With r2SCAN meta-GGA, we obtain for Li₂Pd (10-10) in P6/mmm, hexagonal (top layer Li, then Pd) a change in distance of the outermost Li atoms from the slab midplane on relaxation of 0.02 Å.

Calculations on the (0001) surface of Ti3Al in P63/mmc (ending in Ti3Al over Ti3Al) with r2SCAN meta-GGA yield a surface energy per unit area of 2.18 J/m².

With HSE06 hybrid DFT, we obtain for the (001) surface of BaFe2(PO4)2 in P1 (ending in half a plane of Ba over O, P and 2 O, from the bulk band edges) an E_vac − E_CBM of 0.35 eV.

Calculations on a hydrogen interstitial (Hᵢ) in ordered InAs₀.₈₇₅P₀.₁₂₅ in F-43m, cubic (in the growth that favours it most) with r2SCAN+rVV10 with HSE06 band edges yield a formation energy at the VBM for charge state +1 of 0.97 eV and a formation energy at the VBM for charge state 0 of 1.50 eV.